DFT results

Calculations on a (10-10)-oriented surface of AgCuF6 [R-3] (4.5 Å film) with vdW-DF-C09 yield an electron affinity χ of 8.20 eV.

Calculations on a (100)-oriented surface of ordered AgCl0.5Br0.5 [Fmm2] (11.2 Å film) with r²SCAN yield an electron affinity χ of 4.35 eV.

Calculations on the (111) surface of RaF2 [Fm-3m] (11.0 Å film) with mBEEF yield an electron affinity χ of 1.26 eV.

Calculations on a (010)-oriented surface of In2GaP2Sb [Imm2] (18.8 Å film) with r²SCAN+D3(BJ) yield an electron affinity χ of 3.76 eV.

Calculations on a (010)-oriented surface of Bi2InS4I [C2/m] (7.9 Å film) with HSE06 yield an electron affinity χ of 3.72 eV.

Calculations on a thin film exposing the (110) face of FeP4 (about 9 Å thick, with As for the outermost P) with HSE06 yield an electron affinity χ of 3.94 eV.

With rVV10, we obtain for a two-dimensional (2D) nanosheet of ordered WSe0.5Te1.5 [Pmc21] (3 layers) (remark: doubtful) an electron affinity χ of 3.69 eV.

With GGA-PBEsol, we obtain for a (100)-oriented surface of BaCuSeF [P4/nmm] (4.2 Å film) an electron affinity χ of 2.66 eV.

Calculations on a neutral Cr-on-In antisite (CrIn) in a sheet of InCrS3 (20-atom cell) with GGA-PBEsol (remark: doubtful) yield an electron affinity χ of 5.52 eV.

With HSE06, we obtain for the (110) surface of LiSb3O4Cl2 [Amm2] (3.7 Å film) an electron affinity χ of 2.21 eV.

Calculations on a (10-10)-oriented surface of AgSnCl3 [R-3] (4.1 Å film) with HSE12 yield an electron affinity χ of 2.50 eV.

Calculations on a (10-11)-oriented surface of hexagonal diamond Si (13.2 Å film, hydrogen-capped) with HSE06 yield an electron affinity χ of 3.60 eV.

Calculations on a (11-20)-oriented surface of ordered Ga0.6Al0.4P0.6Sb0.4 [R3m] (8.1 Å film) with HSE06 yield an electron affinity χ of 3.90 eV.

With HISS, we obtain for a (100)-oriented surface of AlAsO4 [P21] (8.9 Å film) (remark: doubtful: a missing or small moment may come from starting with too little spin, or none) an electron affinity χ of 7.67 eV.

Calculations on a (10-10)-oriented surface of ScAl5N6 [P31m] (14.3 Å film) with HISS yield an electron affinity χ of 2.14 eV.

Calculations on a two-dimensional (2D) nanosheet of Pb2Bi2S5 [P-3m1] (1 layer) with v2-sregTM yield an electron affinity χ of 5.22 eV.

With HSEsol, we obtain for a (11-20)-oriented surface of CsLaTe2 [R-3m] (11.7 Å film) an electron affinity χ of 2.52 eV.

With N12-SX, we obtain for the (11-20) surface of Rb4SeTe [R-3m] (11.6 Å film) an electron affinity χ of 1.40 eV.

With LDA, we obtain for a (010)-oriented surface of CaH2F4 [Fddd] (7.5 Å film) an electron affinity χ of 1.89 eV.

Calculations on a (11-20)-oriented surface of AlNbCN [P3m1] (6.4 Å film) with r²SCAN+SOC yield an electron affinity χ of 3.56 eV.

Calculations on a (010)-oriented surface of ordered PbS0.25Se0.25Te0.5 [C2/m] (4.4 Å film) with r²SCAN yield an electron affinity χ of 3.24 eV.

Calculations on a (11-20)-oriented surface of KNCO [R3m] (12.5 Å film) with HISS yield an electron affinity χ of 0.94 eV.

With r²SCAN+D3(BJ), we obtain for a sheet of Hf5SSe8Te [Cm] (1 layer) an electron affinity χ of 4.88 eV.

Calculations on the (010) surface of CaZnAs [C2/m] (4.2 Å film) with HSE06 yield an electron affinity χ of 2.52 eV.

With PBEsol+U, we obtain for the (100) surface of VAlO3 [P21/m] (19.6 Å film) (remark: not the ground state) an electron affinity χ of 4.00 eV.

Calculations on a (001)-oriented surface of pseudobrookite-type Sc2TiO5 (15.0 Å film) with GGA-PBEsol yield an electron affinity χ of 4.22 eV.

With r²SCAN, we obtain for a (010)-oriented surface of In2Ga2BAs5 [Cm] (4.0 Å film) an electron affinity χ of 3.72 eV.

Calculations on a (10-10)-oriented surface of K2Mg2Si2O7 [P-31m] (8.8 Å film) with sX-LDA yield an electron affinity χ of 0.87 eV.

Calculations on a thin film exposing the (110) face of La3CuO6 (about 10 Å thick (on the ordered crystal's own axes), with Se for the outermost O) with HSEsol yield an electron affinity χ of 5.13 eV.

Calculations on a (100)-oriented surface of Rb2KTcO4 [I-4] (15.8 Å film) with GGA-PBEsol yield an electron affinity χ of 2.58 eV.

Calculations on a (001)-oriented surface of ordered Mg0.5Zn0.5S [Pnma] (20.6 Å film) with GGA-PBEsol yield an electron affinity χ of 3.62 eV.

Calculations on a (100)-oriented surface of ordered InP0.5As0.5 [Pca21] (3.6 Å film) with HSEsol yield an electron affinity χ of 3.48 eV.